An O atom (bonded to 1 In, 1 Ga and 1 Zn; 3.39 Å from the defect) at an O vacancy (charge 0; the missing O was bonded to 2 Ga and 1 Zn; nearest metals Ga at 1.5 Å, Zn at 1.8 Å, In at 2.5 Å, Ga at 3.0 Å and Zn at 3.2 Å) in amorphous multicomponent oxide with In, Ga and Zn cations in a mole ratio of 2:3:1 was studied in r2SCAN meta-GGA (remark: such values missed their lab check; a learned potential made the glass), where its C_Q (e²qQ/h) of ¹⁷O equals 1.77 MHz and its ηQ equals 0.28.
Within r2SCAN meta-GGA, P at a vacancy trap on the Ta sublattice of tantalum disilicide (space group P6₂22) (P coordinated by 7 Si and 2 Ta) is found to have a P LVM energy (lowest of 3 modes, fixed host) of 19 meV, an energy quantum of the second-highest of the three localised phosphorus vibrations with the host held fixed of 26 meV and a highest P vibrational frequency ħω in the rigid-lattice approximation of 37 meV.
A Ga atom (bonded to 4 O at 1.82 to 1.96 Å) in glassy Ga₂O₃ (sample 7, generated by quenching, no defect introduced) was studied in LAK on r²SCAN geometries (remark: such values missed their lab check; a learned potential made the glass; the sign means little, as η is near 1), where its ⁷¹Ga QCC (C_Q) equals 26.2 MHz.
Within HSE06 on r²SCAN geometries, an extra Ni atom in amorphous ZrSiO4 (charge +2, Fermi level at mid-gap, mean over cells' lowest sites) (remark: not checked against measurements; a learned potential made the glass) is found to have an insertion energy relative to an isolated Ni atom of -4.21 eV.